DFT results

compound  case  method  remark  free energy of reaction (each gas at 1 bar, with the by-product removed to the gas, 25 °C) [eV]  free energy of reaction (each gas at 1 bar, with the by-product removed to the gas, 400 °C) [eV]  free energy of reaction (each gas at 1 bar, with the by-product removed to the gas, 900 °C) [eV]
Si27C18O45H54 model of porous organosilicate glass (SiCOH) with two methyls for every three silicon atoms  reaction Si-CH3 + H2O → Si-OH + CH4 of one molecule with one Si-CH3 bond, at a typical Si–C linkage of 1.84 Å, target Si bonded to 3 O and 1 C, leaving C to 3 H and 1 Si, with Si–C–X angles of 110°, 111° and 111°  r²SCAN+rVV10  this method missed its lab check on reaction energies; the glass is a bond-switching model  -1.10  -1.06  -0.99
hydrogenated amorphous silicon carbonitride (SiCN:H) with 39% H (modelled as Si36N22C28H54)  reaction Si-CH3 + CH3OH → Si-OCH3 + CH4 of one molecule with one Si-CH3 bond, at one 1.86 Å bond picked as typical, with the attacked Si bonded to 3 N and 1 C, and the leaving C to 3 H and 1 Si at angles of 109°, 112° and 113° to the bond  r²SCAN+rVV10  this method missed its lab check on reaction energies; the glass is a bond-switching model  -1.32  -1.24  -1.14